DFT results

With SCAN, we obtain for the (110) surface of NaGaO2 (I-42d) (5.5 Å film) a calculated minimum vertical band gap of 2.878 eV.
With r2SCAN meta-GGA, we obtain for CsRbBr2F2 (I4mm) (remark: doubtful) a direction-averaged hole mass mh (harmonic mean) of 2.533 m0.
With r2SCAN-L, we obtain for Zr8In4AlGa3 (I4/mmm) a calculated bandgap energy of 0.00 eV.
Calculations on Ni substituting for Ir in D019 WIr3 (P63/mmc) (1 in 18) with HSE06 hybrid DFT yield a substitution energy E_sub of 0.79 eV.
Calculations on the point defect V_K (q = 0) in K2PtTe2 (C2/m) (35-atom supercell, referenced to the pure elements) with vdW-DF-cx (remark: doubtful: it includes the strain energy of another functional's geometry) yield an E_f of 2.64 eV.
With DFT-LDA, we obtain for the point defect K_i (q = 0) in K5PdO2Br (P4/mmm) (36-atom supercell, referenced to the pure elements) (remark: doubtful: it includes the strain energy of another functional's geometry) an E_f of 0.51 eV.
With HSE06 hybrid DFT, we obtain for the (001) surface of Mg5Pt6Al (Immm) (12.4 Å film) a vacuum work function of 4.09 eV.
With HSE06 hybrid DFT, we obtain for ScAg3As2O7N (P1) (dopant pair: middle) (remark: doubtful: the reference from which the result counts may be unsound) a pair binding energy (negative = bound) of 0.005 eV.
With r2SCAN+rVV10, we obtain for the Sr2AlBiO6(100) surface (I4/m) (t_film = 11.1 Å) an E_vac − E_CBM of 5.61 eV.
Calculations on a film, in (0001) orientation, of MoPt3Pd3 (thickness: approx. 9 Å, indexing: ordered cell) with BEEF-vdW yield a vacuum work function of 5.39 eV.
With r2SCAN meta-GGA, we obtain for Sc5PtIn4 (P4/mmm) a V/N of 21.5 Å³ per atom.
Calculations on Ga substituting for Zn in Y2ZnO4 (C2/m) (1 in 4) with HSE06 hybrid DFT yield a calculated max. energy gap near EF of 2.326 eV, a calculated energy of the lowest unoccupied state relative to the highest occupied state of 1.091 eV, a total magnetic moment per cell of 1 μB and a largest local spin magnetic moment μ_spin of 0.069 μB.
With DFT (PBEsol), we obtain for Li3Zn5Ag6 (Amm2) (remark: doubtful: it relaxed to a cell whose proportions differ from the given one's by over 8%) an optical reflectance for 589 nm light of 85.44 %, a refractive index n (λ = 589 nm) of 0.670, an extinction coefficient at 589 nm of 3.953, a refractive index n (λ = 193 nm) of 0.815 and an extinction coefficient at 193 nm of 1.451.
With r2SCAN meta-GGA, we obtain for MgLaZnIn (F-43m) an a-axis length of 7.316 Å.
Calculations on the point defect V_Au (q = 0) (site 1 of 2) in PtAu2Zn (I-4m2) (32-atom host supercell) with r2SCAN meta-GGA yield an average outward movement of the atoms coordinating the defect site of -0.086 Å and a greatest distance moved by any host atom of 0.199 Å.
With revTPSS, we obtain for the point defect Se_As (site 2 of 3) in InAl5As6 (P-4m2) (site fraction 1/12) a calculated max. energy gap near EF of 1.026 eV and a calculated energy of the lowest unoccupied state relative to the highest occupied state of 0.000 eV.
With DFT (PBEsol), we obtain for the (010) surface of Pb7S5Se2 (P-1) (8.5 Å film) a surface energy σ of 0.48 J/m².
Calculations on the point defect Sb_S (q = 0) (site 1 of 2) in Sb6S2Se3Te4 (P1) (30-atom supercell, referenced to the pure elements) with DFT-LDA (remark: doubtful: it includes the strain energy of another functional's geometry) yield an E_f of 1.42 eV.
With r2SCAN meta-GGA, we obtain for the VRuRhZn(110) surface (F-43m) (t_film = 8.4 Å) an average nearest-neighbor distance of 2.462 Å, a film thickness measured between the outermost atomic centers of 7.014 Å and a separation of the closest pair of atoms of 2.403 Å.
Calculations on the point defect Cl_S in CdZn2STe2 (Imm2) (site fraction 1/5) with r2SCAN meta-GGA yield an a-axis length of 4.329 Å, a unit-cell edge length b of 4.314 Å, a lattice parameter c of 18.08 Å and a lattice volume change on a per-atom basis of 2.752 %.
Calculations on a neutral Cs vacancy in Cs2SrCdCl6 (Fm-3m) (30-atom cell) with mBEEF yield a total magnetic moment per cell of 0.998 μB and a largest local spin magnetic moment μ_spin of 0.064 μB.
Calculations on the point defect Pb_Sb in MgAgAs-type LuPtSb (site fraction 1/8) with HSE06 hybrid DFT yield a calculated max. energy gap near EF of 0.284 eV and a calculated energy of the lowest unoccupied state relative to the highest occupied state of 0.000 eV.
Calculations on Ti2Se5S (Pm) with HSE06+D3 yield a formation energy referenced to the P21/m phases of TiS3 and TiSe3 of 5.087 meV/atom.
With r2SCAN+D3(BJ), we obtain for a sheet of CaSb2F12 (C2) (1 layer) an E_vac − E_CBM of 5.24 eV.